One impact of a neutral 25 eV Ar atom on α-quartz SiO2(0001) with 9.7 geminal silanols per nm² plus 5.6 HF per nm² (θ = 0°, aim point 0.1 Å from the topmost Si atom, impact parameters 0.63 Å to O at 3.1 Å above the top and 0.63 Å to H at 2.6 Å above the top, T = 0 K) was studied in r2SCAN+rVV10 on r2SCAN geometries (remark: not checked against measurements; a longer run might end differently; one trajectory, not a mean), where its E(relaxed slab) + E(departed species at rest) − E(initial slab) − E(free projectile) equals 2.40 eV. One impact of a neutral 25 eV Ne atom on bare Si(100), with buckled dimers (p(2×2)) (incident along the normal, aimed at a point 0.1 Å from the highest Si atom, on a line that passes 0.10 Å from Si at the top and 1.82 Å from Si 1.4 Å below the top, slab at 0 K) was studied in RPBE on r2SCAN geometries (remark: not checked against measurements; the slab is thin for this impact; not converged with the k-mesh; one trajectory, not a mean), where its E(relaxed slab) + E(departed species at rest) − E(initial slab) − E(free projectile) equals 5.35 eV. One impact of a neutral 75 eV Ar atom on fluorinated monoclinic HfO2(-111) with 18.3 × 10¹⁴ F atoms/cm² (incident along the normal, aimed at a point 0.1 Å from the middle of the widest gap between the top atoms, on a line that passes 1.73 Å from F 1.0 Å above the top and 1.85 Å from F 0.3 Å above the top, slab at 0 K) was studied in PBEsol on r2SCAN geometries (remark: not checked against measurements; an atom too slow to escape was removed all the same; one trajectory, not a mean), where its E(relaxed slab) + E(departed species at rest) − E(initial slab) − E(free projectile) equals 9.50 eV. Within PBEsol on r2SCAN geometries, one impact of a neutral 35 eV Ar atom on bare Ru(0001) (incident along the normal, aimed at a point 0.1 Å from the highest Ru atom, on a line that passes 0.10 Å from Ru at the top and 1.48 Å from Ru 2.0 Å below the top, slab at 0 K) (remark: not checked against measurements; not converged with the k-mesh; one trajectory, not a mean) is found to have an E(relaxed slab) + E(departed species at rest) − E(initial slab) − E(free projectile) of 3.12 eV.